Calculated properties

| crystal | functional | result |
|---|---|---|
| (10-13) grain boundary in Ru with S for its roomy atom and O for its tight atom, in a 2-fold cell | PET-MAD (a learned potential) | segregation energy per defect 0.0210 eV; excess volume 0.778 Å |
| Mo Σ17(334) GB + one Mo vacancy (tight site) | PET-MAD (a learned potential) | segregation energy per defect -2.64 eV; excess volume 0.146 Å |
| Rh Σ5(210) GB + P_i (site 1, ×2 cell) | PET-MAD (a learned potential) | segregation energy per defect -2.10 eV; boundary energy 0.328 J/m²; excess volume 0.616 Å |
| a (10-11) grain boundary in Ru with C in hole 1 and S for its roomy atom | PET-MAD (a learned potential) | segregation energy per defect -0.154 eV; boundary energy 0.0247 J/m²; excess volume 1.66 Å |
| a Σ3(112) grain boundary in Cu with C in hole 1 and C in hole 2 | PET-MAD (a learned potential) | segregation energy per defect -0.0834 eV; boundary energy 0.485 J/m²; excess volume 0.618 Å |
| Cu Σ11(113) GB in a 2× supercell with a loose-site vacancy and S substituting for Cu at the tight site | r²SCAN | segregation energy per defect -0.399 eV; boundary energy 0.642 J/m²; excess volume 1.19 Å; specific resistance 0.8787 fΩ m² |
| Σ3 twist (110) grain boundary in Mo with its roomy atom taken out and S for its tight atom | PET-MAD (a learned potential) | segregation energy per defect -1.03 eV; excess volume 0.968 Å |
| Mo Σ5(310) GB (C_i at site 1, C_i at site 2, C_Mo at the compressed site) | PET-MAD (a learned potential) | segregation energy per defect -1.12 eV; boundary energy -1.77 J/m²; excess volume 1.29 Å |